DFT results

Formula & Case & Method & Remark & Result \\
\hline
reduced-density amorphous InGaZnO₄ (ρ = 5.53 g cm⁻³) & O atom (of a hydroxyl; neighbours Ga at 1.94 Å (which has 4 O), Zn at 2.08 Å (4 O), Zn at 2.11 Å (4 O); H at 0.986 Å; 0.99 Å from the defect) at interstitial H (charge +1; as a hydroxyl; nearest metals Zn at 2.5 Å, Ga at 2.5 Å, Zn at 2.5 Å, Ga at 2.7 Å and Zn at 3.0 Å), broadened by 1 eV, energy scale aligned to the experimental peak of ZnO & LAK with a full core hole on r2SCAN geometries & such values missed their lab check; a learned potential made the glass & photon energy at which the O K-edge absorption cross section first reaches 0.25 Mb 534.45 eV; absorption-weighted mean photon energy ⟨E⟩ at the O K edge from 528 to 548 eV 539.30 eV; O K-edge absorption peak energy (single peak) 537.2 eV \\
amorphous oxide of In and Ga in the atomic ratio 1:5 & hydroxyl's O at interstitial H (charge +1) & r2SCAN with half a core hole & such values missed their lab check; a learned potential made the glass; some sites include a lasting rearrangement of the glass & O K-edge absorption onset averaged over the 9 sites bonded to 1 In and 1 Ga (0.25 Mb threshold, 1 eV broadening, calibrated to the measured ZnO peak) 533.78 eV; O K-edge absorption onset averaged over the 4 sites bonded to 1 In and 2 Ga (0.25 Mb threshold, 1 eV broadening, calibrated to the measured ZnO peak) 533.92 eV; E_centroid (O K-edge XAS, 528–548 eV, 1 eV broadening, calibrated to expt. ZnO peak, avg. of 32 sites) 540.45 eV; lowest O K-edge XAS centroid among 32 sites (528–548 eV window, 1 eV broadening, aligned to the experimental peak of ZnO) 539.80 eV; center of gravity of the O K-edge absorption spectrum between 528 and 548 eV (broadened by 1 eV, calibrated against the measured peak of ZnO, highest of 32 sites) 540.76 eV; site-to-site scatter of the normalized first moment of the O K-edge absorption spectrum (1σ, 32 sites) 0.21 eV \\
amorphous In-Ga-Zn oxide (In:Ga:Zn = 2:1:3) & O atom (neighbours Ga at 1.86 Å (which has 4 O), Zn at 2.10 Å (4 O), Zn at 2.19 Å (4 O), In at 2.19 Å (5 O); 2.37 Å from the defect) at an O vacancy (charge 0; the missing O was bonded to 2 In, 1 Ga and 1 Zn; nearest metals In at 1.9 Å, In at 2.2 Å, Ga at 2.4 Å, Zn at 3.0 Å and Zn at 3.4 Å), 1 eV broadening, energy scale calibrated to ZnO's measured peak & LAK with a full core hole on r2SCAN geometries & such values missed their lab check; a learned potential made the glass; includes a lasting rearrangement of the glass & photon energy at which the O K-edge absorption cross section first reaches 0.25 Mb 531.55 eV; absorption-weighted mean photon energy ⟨E⟩ at the O K edge from 528 to 548 eV 538.42 eV; energy position of peak 1 of 3 in the O K-edge X-ray absorption near-edge structure 534.6 eV; O K-edge absorption peak energy (2nd of 3 peaks) 539.7 eV; O K-edge absorption peak energy (3rd of 3 peaks) 545.9 eV \\
amorphous oxide of In and Zn in the atomic ratio 1:5 & O atom (neighbours Zn at 1.89 Å (which has 3 O), Zn at 1.95 Å (4 O), Zn at 2.10 Å (5 O), In at 2.19 Å (5 O)), defect-free, melt-quenched sample 6, broadened by 1 eV, energy scale aligned to the experimental peak of ZnO & r2SCAN with half a core hole & such values missed their lab check; a learned potential made the glass & photon energy at which the O K-edge absorption cross section first reaches 0.25 Mb 531.65 eV; absorption-weighted mean photon energy ⟨E⟩ at the O K edge from 528 to 548 eV 538.82 eV; energy position of peak 1 of 4 in the O K-edge X-ray absorption near-edge structure 534.8 eV; O K-edge absorption peak energy (2nd of 4 peaks) 537.1 eV; O K-edge absorption peak energy (3rd of 4 peaks) 538.8 eV; O K-edge XAS peak position (4th of 4 peaks) 541.0 eV \\
amorphous oxide of In and Ga in the atomic ratio 1:2 & O atom (neighbours Ga at 1.80 Å (which has 4 O), Ga at 1.83 Å (4 O), In at 2.22 Å (4 O); 3.0 Å from the defect) at an O vacancy (charge 0; the missing O was bonded to 1 In and 3 Ga; nearest metals In at 1.8 Å, Ga at 1.9 Å, Ga at 2.3 Å, Ga at 2.3 Å and Ga at 3.2 Å), broadened by 1 eV, energy scale aligned to the experimental peak of ZnO & r2SCAN with half a core hole & such values missed their lab check; a learned potential made the glass & photon energy at which the O K-edge absorption cross section first reaches 0.25 Mb 532.05 eV; absorption-weighted mean photon energy ⟨E⟩ at the O K edge from 528 to 548 eV 539.36 eV; energy position of peak 1 of 4 in the O K-edge X-ray absorption near-edge structure 534.3 eV; O K-edge absorption peak energy (2nd of 4 peaks) 536.7 eV; O K-edge absorption peak energy (3rd of 4 peaks) 538.7 eV; O K-edge XAS peak position (4th of 4 peaks) 546.0 eV \\
amorphous In-Zn oxide (In:Zn = 5:1) & O atom (neighbours In at 2.07 Å (which has 5 O), In at 2.07 Å (5 O), In at 2.14 Å (5 O)), defect-free, quenched sample 2, 1 eV broadening, energy scale calibrated to ZnO's measured peak & r2SCAN with a full core hole & such values missed their lab check; a learned potential made the glass & photon energy at which the O K-edge absorption cross section first reaches 0.25 Mb 531.44 eV; absorption-weighted mean photon energy ⟨E⟩ at the O K edge from 528 to 548 eV 538.20 eV; energy position of peak 1 of 3 in the O K-edge X-ray absorption near-edge structure 533.2 eV; O K-edge absorption peak energy (2nd of 3 peaks) 537.8 eV; O K-edge absorption peak energy (3rd of 3 peaks) 543.3 eV \\
amorphous Ga-Zn oxide (Ga:Zn = 2:1) & O atom (neighbours Ga at 1.84 Å (which has 5 O), Ga at 1.89 Å (5 O), Zn at 1.94 Å (5 O)), defect-free, quenched sample 5, 1 eV broadening, energy scale calibrated to ZnO's measured peak & r2SCAN with half a core hole & such values missed their lab check; a learned potential made the glass & photon energy at which the O K-edge absorption cross section first reaches 0.25 Mb 532.70 eV; absorption-weighted mean photon energy ⟨E⟩ at the O K edge from 528 to 548 eV 539.21 eV; energy position of peak 1 of 3 in the O K-edge X-ray absorption near-edge structure 534.9 eV; O K-edge absorption peak energy (2nd of 3 peaks) 538.3 eV; O K-edge absorption peak energy (3rd of 3 peaks) 543.0 eV \\
amorphous Ga-Zn oxide (Ga:Zn = 5:1) & O atom (neighbours Ga at 1.84 Å (which has 4 O), Ga at 1.87 Å (4 O), Ga at 1.88 Å (5 O); 1.93 Å from the defect) at an O vacancy (charge +2; the missing O was bonded to 3 Ga; nearest metals Ga at 2.0 Å, Ga at 2.1 Å, Ga at 2.7 Å, Ga at 2.9 Å and Ga at 3.3 Å), 1 eV broadening, energy scale calibrated to ZnO's measured peak & r2SCAN with half a core hole & such values missed their lab check; a learned potential made the glass; includes a lasting rearrangement of the glass & photon energy at which the O K-edge absorption cross section first reaches 0.25 Mb 533.30 eV; absorption-weighted mean photon energy ⟨E⟩ at the O K edge from 528 to 548 eV 539.47 eV; energy position of peak 1 of 2 in the O K-edge X-ray absorption near-edge structure 537.6 eV; O K-edge absorption peak energy (2nd of 2 peaks) 539.3 eV \\
amorphous indium gallium zinc oxide with an atomic ratio of In:Ga:Zn = 1:2:1 & O atom (neighbours Ga at 1.80 Å (which has 4 O), Zn at 1.89 Å (4 O), In at 2.05 Å (5 O)), lower-energy rearrangement of defect-free quenched sample 5, with a broadening of 1 eV, photon energies calibrated to the peak measured for ZnO & r2SCAN with a full core hole & such values missed their lab check; a learned potential made the glass & photon energy at which the O K-edge absorption cross section first reaches 0.25 Mb 532.05 eV; absorption-weighted mean photon energy ⟨E⟩ at the O K edge from 528 to 548 eV 538.84 eV; energy position of peak 1 of 2 in the O K-edge X-ray absorption near-edge structure 534.7 eV; O K-edge absorption peak energy (2nd of 2 peaks) 538.9 eV \\
amorphous Ga-Zn oxide (Ga:Zn = 1:2) & O atom (neighbours Ga at 1.83 Å (which has 5 O), Zn at 1.88 Å (4 O), Zn at 1.94 Å (4 O)), defect-free, quenched sample 6, 1 eV broadening, energy scale calibrated to ZnO's measured peak & r2SCAN with half a core hole & such values missed their lab check; a learned potential made the glass & photon energy at which the O K-edge absorption cross section first reaches 0.25 Mb 532.06 eV; absorption-weighted mean photon energy ⟨E⟩ at the O K edge from 528 to 548 eV 539.18 eV; energy position of peak 1 of 3 in the O K-edge X-ray absorption near-edge structure 534.5 eV; O K-edge absorption peak energy (2nd of 3 peaks) 538.3 eV; O K-edge absorption peak energy (3rd of 3 peaks) 544.5 eV \\
amorphous In-Ga-Zn oxide (In:Ga:Zn = 1:4:1) & O atom (neighbours Ga at 1.82 Å (which has 4 O), Ga at 1.85 Å (4 O), Zn at 2.02 Å (5 O)), defect-free, quenched sample 6, 1 eV broadening, energy scale calibrated to ZnO's measured peak & LAK with a full core hole on r2SCAN geometries & such values missed their lab check; a learned potential made the glass & photon energy at which the O K-edge absorption cross section first reaches 0.25 Mb 532.53 eV; absorption-weighted mean photon energy ⟨E⟩ at the O K edge from 528 to 548 eV 538.96 eV; energy position of peak 1 of 2 in the O K-edge X-ray absorption near-edge structure 534.4 eV; O K-edge absorption peak energy (2nd of 2 peaks) 538.0 eV \\
amorphous indium gallium zinc oxide with an atomic ratio of In:Ga:Zn = 2:1:2 & O atom (neighbours Ga at 1.91 Å (which has 4 O), Zn at 2.02 Å (4 O), Zn at 2.15 Å (4 O), In at 2.18 Å (5 O); 2.38 Å from the defect) at an O vacancy (charge +2; the missing O was bonded to 1 In, 1 Ga and 2 Zn; nearest metals Ga at 2.1 Å, Zn at 2.4 Å, In at 2.6 Å, Zn at 2.8 Å and In at 3.1 Å), broadened by 1 eV, energy scale aligned to the experimental peak of ZnO & r2SCAN with a full core hole & such values missed their lab check; a learned potential made the glass; includes a lasting rearrangement of the glass & photon energy at which the O K-edge absorption cross section first reaches 0.25 Mb 532.14 eV; absorption-weighted mean photon energy ⟨E⟩ at the O K edge from 528 to 548 eV 538.55 eV; energy position of peak 1 of 4 in the O K-edge X-ray absorption near-edge structure 534.6 eV; O K-edge absorption peak energy (2nd of 4 peaks) 540.7 eV; O K-edge absorption peak energy (3rd of 4 peaks) 543.8 eV; O K-edge XAS peak position (4th of 4 peaks) 546.8 eV \\
amorphous indium gallium zinc oxide with an atomic ratio of In:Ga:Zn = 1:3:6 & O atom (neighbours Zn at 1.94 Å (which has 4 O), Zn at 1.96 Å (4 O), Zn at 1.97 Å (4 O), In at 2.36 Å (6 O)), defect-free, melt-quenched sample 8, broadened by 1 eV, energy scale aligned to the experimental peak of ZnO & LAK with a full core hole on r2SCAN geometries & such values missed their lab check; a learned potential made the glass & photon energy at which the O K-edge absorption cross section first reaches 0.25 Mb 531.77 eV; absorption-weighted mean photon energy ⟨E⟩ at the O K edge from 528 to 548 eV 538.44 eV; energy position of peak 1 of 4 in the O K-edge X-ray absorption near-edge structure 533.8 eV; O K-edge absorption peak energy (2nd of 4 peaks) 535.0 eV; O K-edge absorption peak energy (3rd of 4 peaks) 538.4 eV; O K-edge XAS peak position (4th of 4 peaks) 544.4 eV \\
amorphous oxide of Ga and Zn in the atomic ratio 1:1 & O atom (neighbours Ga at 1.83 Å (which has 4 O), Zn at 1.94 Å (4 O), Zn at 1.99 Å (4 O)), defect-free, melt-quenched sample 7, broadened by 1 eV, energy scale aligned to the experimental peak of ZnO & r2SCAN with half a core hole & such values missed their lab check; a learned potential made the glass & photon energy at which the O K-edge absorption cross section first reaches 0.25 Mb 532.19 eV; absorption-weighted mean photon energy ⟨E⟩ at the O K edge from 528 to 548 eV 538.83 eV; energy position of peak 1 of 3 in the O K-edge X-ray absorption near-edge structure 534.8 eV; O K-edge absorption peak energy (2nd of 3 peaks) 537.0 eV; O K-edge absorption peak energy (3rd of 3 peaks) 540.8 eV \\
amorphous In-Zn oxide (In:Zn = 2:1) & mean spectrum of 64 random O atoms, defect-free, 1 eV broadening, energy scale calibrated to ZnO's measured peak & r2SCAN with half a core hole & such values missed their lab check; a learned potential made the glass & photon energy at which the O K-edge absorption cross section first reaches 0.25 Mb 531.34 eV; absorption-weighted mean photon energy ⟨E⟩ at the O K edge from 528 to 548 eV 538.45 eV; energy position of peak 1 of 2 in the O K-edge X-ray absorption near-edge structure 533.5 eV; O K-edge absorption peak energy (2nd of 2 peaks) 537.2 eV \\
amorphous indium gallium zinc oxide with an atomic ratio of In:Ga:Zn = 1:1:4 & O atom (neighbours Ga at 1.87 Å (which has 4 O), Ga at 1.91 Å (5 O), Zn at 2.02 Å (4 O)), defect-free, melt-quenched sample 6, broadened by 1 eV, energy scale aligned to the experimental peak of ZnO & r2SCAN with half a core hole & such values missed their lab check; a learned potential made the glass & photon energy at which the O K-edge absorption cross section first reaches 0.25 Mb 532.47 eV; absorption-weighted mean photon energy ⟨E⟩ at the O K edge from 528 to 548 eV 538.86 eV; energy position of peak 1 of 3 in the O K-edge X-ray absorption near-edge structure 535.9 eV; O K-edge absorption peak energy (2nd of 3 peaks) 537.6 eV; O K-edge absorption peak energy (3rd of 3 peaks) 540.5 eV \\
amorphous oxide of In and Zn in the atomic ratio 1:2 & O atom (of a hydroxyl; neighbours Zn at 1.89 Å (which has 4 O), Zn at 1.94 Å (4 O), Zn at 2.05 Å (4 O); H at 1.060 Å; 1.06 Å from the defect) at interstitial H (charge +1; as a hydroxyl; nearest metals Zn at 2.4 Å, Zn at 2.4 Å, Zn at 2.5 Å, Zn at 2.6 Å and In at 2.6 Å), broadened by 1 eV, energy scale aligned to the experimental peak of ZnO & LAK with a full core hole on r2SCAN geometries & such values missed their lab check; a learned potential made the glass & photon energy at which the O K-edge absorption cross section first reaches 0.25 Mb 533.41 eV; absorption-weighted mean photon energy ⟨E⟩ at the O K edge from 528 to 548 eV 539.95 eV; energy position of peak 1 of 3 in the O K-edge X-ray absorption near-edge structure 538.0 eV; O K-edge absorption peak energy (2nd of 3 peaks) 540.1 eV; O K-edge absorption peak energy (3rd of 3 peaks) 546.7 eV \\
amorphous oxide of In and Zn in the atomic ratio 1:3 & O atom (neighbours Zn at 1.90 Å (which has 4 O), Zn at 1.92 Å (4 O), Zn at 2.01 Å (4 O), Zn at 2.06 Å (5 O)), defect-free, melt-quenched sample 5, broadened by 1 eV, energy scale aligned to the experimental peak of ZnO & LAK with a full core hole on r2SCAN geometries & such values missed their lab check; a learned potential made the glass & photon energy at which the O K-edge absorption cross section first reaches 0.25 Mb 531.96 eV; absorption-weighted mean photon energy ⟨E⟩ at the O K edge from 528 to 548 eV 538.91 eV; energy position of peak 1 of 3 in the O K-edge X-ray absorption near-edge structure 534.3 eV; O K-edge absorption peak energy (2nd of 3 peaks) 542.2 eV; O K-edge absorption peak energy (3rd of 3 peaks) 544.8 eV \\
am-Ga₂O₃ & O atom (neighbours Ga at 1.79 Å (which has 4 O), Ga at 1.82 Å (5 O)), defect-free, melt-quenched sample 6, broadened by 1 eV, energy scale aligned to the experimental peak of ZnO & r2SCAN with half a core hole & such values missed their lab check; a learned potential made the glass & photon energy at which the O K-edge absorption cross section first reaches 0.25 Mb 531.88 eV; absorption-weighted mean photon energy ⟨E⟩ at the O K edge from 528 to 548 eV 538.97 eV; energy position of peak 1 of 2 in the O K-edge X-ray absorption near-edge structure 536.7 eV; O K-edge absorption peak energy (2nd of 2 peaks) 538.7 eV \\
amorphous oxide of In and Ga in the atomic ratio 1:1 & O atom (neighbours Ga at 1.95 Å (which has 6 O), Ga at 2.00 Å (5 O), Ga at 2.02 Å (5 O), In at 2.33 Å (6 O)), defect-free, melt-quenched sample 5, broadened by 1 eV, energy scale aligned to the experimental peak of ZnO & r2SCAN with half a core hole & such values missed their lab check; a learned potential made the glass & photon energy at which the O K-edge absorption cross section first reaches 0.25 Mb 532.59 eV; absorption-weighted mean photon energy ⟨E⟩ at the O K edge from 528 to 548 eV 539.14 eV; energy position of peak 1 of 2 in the O K-edge X-ray absorption near-edge structure 534.9 eV; O K-edge absorption peak energy (2nd of 2 peaks) 540.3 eV \\